Computed values

Crystal	Symmetry	Case	Functional	Result
titanium tantalum copper germanide (TiTaCu2Ge4)	#99	neutral tantalum vacancy defect, vs. pure elements, 32 atoms/cell	r2SCAN	formation energy 2.32 eV
Nb4CoRu3Al2	C2	-	PET-OMat-S (machine-learned potential)	shear modulus (Hill average) 38.00 GPa; Young's modulus (Hill average) 106.8 GPa; highest zone-centre vibration of the computed cell 390.8 cm⁻¹; Poisson's ratio (Hill average) 0.405; longitudinal speed of sound in a polycrystal 5.417 km/s; transverse speed of sound in a polycrystal 2.164 km/s